Ir<sub>2</sub>VN (R3m, No. 160); r2SCAN; ΔH<sub>f</sub>: -0.58 eV per atom
TaTi<sub>2</sub>LiN<sub>4</sub> (Pmma, No. 51); r2SCAN; ΔH<sub>f</sub>: -1.61 eV per atom
Hf5BN4 (I4/m); r2SCAN; ΔH<sub>f</sub>: -1.72 eV per atom
ordered Rb<sub>0.5</sub>Li<sub>0.5</sub>Sn (I4<sub>1</sub>/acd, No. 142); r2SCAN+rVV10; ΔH<sub>f</sub>: -0.30 eV per atom
Tc<sub>2</sub>Mo<sub>2</sub>C<sub>3</sub> (P-6m2, No. 187); r2SCAN; ΔH<sub>f</sub>: -0.12 eV per atom
Al<sub>4</sub>Ra (I4/mmm, No. 139); r2SCAN; ΔH<sub>f</sub>: -0.19 eV per atom
Sr<sub>3</sub>As<sub>4</sub>Te<sub>4</sub> (Pmn2<sub>1</sub>, No. 31); r2SCAN+rVV10; ΔH<sub>f</sub>: -1.07 eV per atom
Hg<sub>3</sub>As<sub>4</sub>O<sub>12</sub>I<sub>2</sub> (P-1, No. 2); r2SCAN+rVV10; ΔH<sub>f</sub>: -1.06 eV per atom
WMg<sub>2</sub>Sr<sub>4</sub>TeO<sub>12</sub> (P-1, No. 2); r2SCAN+rVV10; ΔH<sub>f</sub>: -2.87 eV per atom
Mo<sub>2</sub>ZnCu<sub>2</sub>O<sub>8</sub> (R3, No. 146); r2SCAN; ΔH<sub>f</sub>: -1.61 eV per atom
AlInCdGeP<sub>4</sub> (I-4, No. 82); r2SCAN; ΔH<sub>f</sub>: -0.35 eV per atom
IrAlBr<sub>6</sub> (C2, No. 5); r2SCAN+rVV10; ΔH<sub>f</sub>: -0.83 eV per atom